DFT results

crystal	symmetry	system	method	remark	result
indium gallium aluminum phosphide (InGaAlP3)	Imm2, No. 44	(010) slab, 4.0 Å slab	r2SCAN	doubtful: it includes the strain energy of another functional's geometry	surface energy σ 0.69 J m-2
SnGeTe2	P4/mmm, No. 123	-	PBEsol	-	volume 28.3 Å³ per atom